Task: estimate the r2SCAN+rVV10 result for w-GaN:Sc with Sc at 37.5% of cation sites (stress-free, one quasi-random Ga30Sc18N48 cell).
Answer: volume per cation site 24.70 Å³, c/a ratio 1.566 and mean internal parameter u 0.3878

Q: What does r2SCAN+rVV10 give for vacancy-compensated Ba-doped Pca2₁ HfO2, Ba on 9.38% of cation sites and vacancies on 4.69% of O sites (stress-free, one quasi-random Hf29Ba3O61 cell, uniform polarization reversal with oxygen crossing the cation planes, through Pbcm) (remark: a more distorted form of the stress-free polar phase is lower; includes an atom's hop to another site)?
A: The volume per cation site (at the transition state) is 33.90 Å³ and the calculated band gap (at the transition state) is 3.8 eV.

Q: What does r2SCAN+rVV10 give for La,Si-codoped polar orthorhombic (Pca2_1) ZrO2 with La on 6.25% and Si on 3.12% of the cation sites and compensating vacancies on 1.56% of the O sites (stress-free, one quasi-random Zr29La2SiO63 cell, uniform polarization reversal with oxygen crossing the cation planes, through Pbcm)?
A: The volume per cation site (at the transition state) is 33.85 Å³ and the calculated band gap (at the transition state) is 3.9 eV.

Q: What does r2SCAN+rVV10 give for sphalerite-structure Al0.75Sc0.25N:Ga (33.3 at.% of cations) (stress-free, one quasi-random Al20Ga16Sc12N48 cell)?
A: The volume per cation site is 23.26 Å³.